Calculated properties

* a-HfO2 (6.7 OH/nm²), surface Hf atom (bonded to 5 O, and to O of the adsorbate; 3.1 Å below the adsorbate-free surface's top heavy atom) beside reacted CO2 (turned into CHO3 (with OH from the slab, on Hf)), adsorbed at a surface density of 0.84 × 10¹⁴ per cm²: r²SCAN ΔSCF on r²SCAN+rVV10 geometries (remark: its lab check passed, but had no case like this; one small patch, and a learned potential made the glass; other products may be lower; less sure for a transition metal in a compound) Hf 4f7/2 binding energy shift relative to the substrate peak 0.48 eV, Hf 4f7/2 core-level shift excluding final-state screening, relative to the same line of the substrate 0.35 eV, ΔBE_final(Hf 4f7/2) vs. substrate peak 0.13 eV
* interstitial O in amorphous InGaZnO4 (cooled at 270 K/ps), at a site where it rests at charge 0 as a peroxide ion, with O bonded to Zn at 1.91 Å, Ga at 2.05 Å, and O bonded to Ga at 1.98 Å, Zn at 1.99 Å, Fermi level at the conduction band minimum, against ½O2: HSE06 hybrid DFT (remark: a learned potential made the glass; not checked against measurements, and a related check on crystals missed; a single hole may be bound too weakly; one site in one model) energy required to form the defect in charge state -1 -0.19 eV
* gaseous MnBr(CO)2, name: bromodicarbonylmanganese: ωB97M-V//ωB97X-D3(BJ) (remark: a ground state's spin is unsure; spin-contaminated) anion relaxation energy (E_relaxed − E_neutral geometry) -0.41 eV
* surface reaction CH2CH2CH2C_ads → CHCH2CH2C_ads + H_ads on single-crystal Ru(0001): r²SCAN+rVV10//rev-vdW-DF2 (remark: not checked against measurements) ΔE of reaction with adsorbates at infinite separation -0.24 eV